Simulation summary

single Cu adatom on Pb-substituted Mo(110) (Pb in 1/4 of the top layer) by r2SCAN+rVV10 (remark: the added element's arrangement is assumed) → shortest distance to an Mo atom at the transition state of the lowest-barrier hop 2.37 Å, adatom height at the transition state of the easiest hop, relative to the clean surface's outermost atom 1.51 Å, Bader charge at the saddle point of the lowest-barrier hop -0.11 e, absolute Hirshfeld spin moment of the adatom at the saddle point of the easiest hop 0.00 μ_B
a single Au adatom on bare β-Mo2N(001) by rev-vdW-DF2 → shortest distance to an Mo atom at the transition state of the lowest-barrier hop 2.56 Å, adatom height at the transition state of the easiest hop, relative to the clean surface's outermost atom 2.21 Å, Bader charge at the saddle point of the lowest-barrier hop -0.46 e, absolute Hirshfeld spin moment of the adatom at the saddle point of the easiest hop 0.00 μ_B
a single Cu adatom on two layers of pseudomorphic Mo on Ta(110) by r2SCAN+rVV10 (remark: the added element's arrangement is assumed) → minimum adatom–Mo distance in the ground-state adsorption geometry 2.49 Å, perpendicular height over the clean surface's highest atom, in the most favorable site 1.74 Å, Bader charge at the most stable site -0.33 e, abs(ms) of the adatom from Hirshfeld partitioning, lowest-energy adsorption site 0.00 μ_B
single adatom of Co on the Ru(0001) substrate capped with one pseudomorphic Mo layer by r2SCAN+rVV10 (remark: functionals disagree on its spin; the added element's arrangement is assumed) → minimum adatom–Mo distance in the ground-state adsorption geometry 2.45 Å, perpendicular height over the clean surface's highest atom, in the most favorable site 1.87 Å, Bader charge at the most stable site -0.17 e, abs(ms) of the adatom from Hirshfeld partitioning, lowest-energy adsorption site 2.03 μ_B